1. paracostibite (cobalt antimony sulfide), (001)-oriented surface, S termination above Co, from the bulk band edges: HSE06 CBM depth below vacuum 4.28 eV
2. LaScPt2Si2 (P-3m1), (10-10) surface, ending in half a plane of LaSc over PtSi: r2SCAN outward relaxation of surface Sc atoms relative to the slab center -0.14 Å, outward relaxation of surface La atoms relative to the slab center -0.43 Å
3. FePt2(131) (No. 63), FePt2 termination above FePt2: r2SCAN vacuum work function 5.21 eV
4. CuGa3As2Te2 (No. 115), C incorporated on the As sublattice (C_As), under the most favorable growth conditions for the defect: r2SCAN+rVV10 with HSE06 band edges charge-state 0 formation energy (EF at the VB maximum) 2.20 eV, charge-state -1 formation energy (EF at the VB maximum) 2.23 eV
5. β-MgMoO4 (C2/m), Nb on Mo's site, site 4i at 0.27 0 0.91: DD-RSH-CAM ε(-/0) − Ev 2.93 eV, Ec − ε(-/0) 4.26 eV
6. AgScCr2O8·2H2O(010) (No. 2), H termination above a half-occupied layer of O2H2 and O: r2SCAN outward relaxation of surface H atoms relative to the slab center -0.13 Å
7. SrSbF5(011) (No. 57), F termination above 2 F: r2SCAN specific surface energy 0.42 J m⁻²
8. Ru0.25Fe0.75Al6 (No. 63), random substitutional alloy: r2SCAN E_form -0.18 eV per atom